DFT (r2SCAN) gives a Ga dangling bond (two As and one O neighbours) near the interface of Al2O3 on Ga-terminated GaAs(001) (depth 0.5 Å in GaAs from interface 2, between its lower cation-terminated (001) face and Al2O3) (remark: one site in one model; shallow levels aren't counted) an energetically favoured charge state with EF at the top of the GaAs valence band of 1 e and a q (EF at GaAs CBM) of -1 e. DFT (r2SCAN) gives an interface-adjacent H interstitial at the coherent Al0.25Ga0.75As/GaAs(001) heterointerface (5.6 Å into the Al0.25Ga0.75As from interface 1, bonded to 1 As + 1 Ga at charge +1, bonded to 1 Al at charge -1) (remark: one site in one model; shallow levels aren't counted) an energetically favoured charge state with EF at the top of the GaAs valence band of 1 e and a q (EF at GaAs CBM) of -1 e. hybrid DFT (HSE06) gives a near-interface Ga dangling bond backed by three As, HfO2 on GaAs(110) (0.9 Å deep in GaAs from interface 2, the bottom (110) face of GaAs in contact with HfO2) (remark: one site in one model; shallow levels aren't counted) an energetically favoured charge state with EF at the top of the GaAs valence band of 1 e and a q (EF at GaAs CBM) of -1 e.